With MACE-MPA-0 (machine-learned potential), we obtain for ordered Ge$_{0.25}$Si$_{0.75}$O$_{2}$ in P312 (P312 order with 50% unlike pairs) a configurational energy (P3 ordering taken as zero) of -0.317 meV per atom.